DFT results

BiAlSe (P21/m, monoclinic), uniaxially strained by +2.4% along [010] by rVV10 => energy relative to the unstrained cell 2.808 meV/atom, uniaxial stress, positive in tension 1.202 GPa
Fe2Sr2OS2Br2 (I4/mmm, tetragonal) by MACE-MPA-0 (machine-learned potential) (remark: without LO-TO splitting) => highest zone-center phonon frequency 235 cm⁻¹
ordered Sb0.5P0.5As2Ga2 (R3m, rhombohedral), under 2 GPa pressure by HSE06 => theoretical band gap 0.0 eV
ZnAlV6 (Amm2, orthorhombic) by r²SCAN => volume 13 Å³ per atom
Hf4CuC2S (P-6m2) by MACE-MPA-0 (machine-learned potential) (remark: doubtful: the cell is unstable against strain in DFT) => bulk modulus 127 GPa
PtBaH2 (R-3m, rhombohedral) by WC => hole mass (harmonic mean over directions) 0.544 m_e
VGdO4 (P2/c, monoclinic), fixed GdTaO4 cell by PBEsol+SOC => largest spin moment on one atom 6.741 μB, largest orbital moment on one atom, in size 0.017 μB
PtS2Cl6 (P-1, triclinic), under 4 GPa pressure by rVV10 (remark: without LO-TO splitting) => highest zone-center phonon frequency 455 cm⁻¹
Ta2CSb (P63/mmc) by r²SCAN => lowest optical phonon at the zone centre (negative if imaginary) 64.28 cm⁻¹
ordered K0.5Na0.5InI1.5Br0.5 (Pm, monoclinic) by PBEsol => formation energy -1.1 eV per atom
ordered LiIn0.5Al0.5Se2 (I-4, tetragonal) by HISS => elastic Debye temperature 245.4 K
Pb3SnGe2Si2 (C2, monoclinic) by HSE06 => density of states within about 0.4 eV of the Fermi level 0.094 states/eV per atom
GaYSc2N4 (C2/m, monoclinic) by PBEsol => lowest optical phonon at the zone centre (negative if imaginary) -90.09 cm⁻¹
Ta4CoSi (I422) by r²SCAN => density of states within about 0.2 eV of the Fermi level 0.847 states/eV per atom, Drude plasma energy (mean over directions) 3.122 eV, Drude plasma energy (in the basal plane) 3.078 eV, Drude plasma energy (along c) 3.209 eV, resistivity times mean free path, ρλ (mean over directions) 12.92 10⁻¹⁶ Ω m², resistivity times mean free path, ρλ (in the basal plane) 12.76 10⁻¹⁶ Ω m²
NbKO3 (R-3, rhombohedral) by r²SCAN+D3(BJ) => lowest optical phonon at the zone centre (negative if imaginary) 117.5 cm⁻¹, mean electronic relative permittivity 3.614, long-wavelength refractive index (mean over directions) 1.901, birefringence (extraordinary less ordinary index) -0.321 [observed: NbKO3 (Amm2): electronic permittivity = 4.69, refractive index = 2.33 (at 633 nm), size of the birefringence = 0.1478 (single crystal)]
ordered SrSe0.8Te0.2 (Immm, orthorhombic), uniaxially strained by +1.2% along [001] by optB88-vdW => energy relative to the unstrained cell 0.878 meV/atom, uniaxial stress, positive in tension 0.734 GPa